First-principles data

formula; space group; system; method; remark; formation energy [eV]
ordered Sr0.5Ca0.5ZnSi; P-3m1, No. 164; neutral Zn_Si, 24-atom cell, from the pure elements; HSE06; doubtful: it includes the strain energy of another functional's geometry; 1.30
ordered In0.25Ga0.75P0.75As0.25; Amm2, No. 38; neutral P_In, 32-atom cell, from the pure elements; GGA-PBEsol; -; 2.11
ScHfN; P3m1, No. 156; neutral Hf_Sc, 27-atom cell, from the pure elements; r²SCAN; -; 0.08
Zn3Al2S5Se; R3, No. 146; neutral Se_S (site 1 of 3), 33-atom cell, from the pure elements; SevenNet-l3i5 (machine-learned potential); -; 0.37